- a-SiO2 with 4.1 F atoms/nm², etch step (*O)3SiF + HCl(g) → (*O)2SiClF + *OH (HCl breaking the Si-O back bond), site: Si, initial bonds: F 1.56 Å, O 1.61 Å, O 1.62 Å, O 1.64 Å, bond broken: 1.64 Å, cell area: 1.45 nm²: HSE06-D3(BJ)//r2SCAN+rVV10 with a CCSD(T) cluster correction (remark: r2SCAN+rVV10 missed its lab check on barriers; one patch of a glass that a learned potential made; one site of one small amorphous model; the surface is metastable, as it has a lower form) ΔE‡ relative to the adsorbed reactants 1.75 eV, transition state energy ETS referenced to the free reactants 1.45 eV, reverse barrier 2.06 eV, overall reaction barrier, taken as the greatest climb from any state to one after it 1.75 eV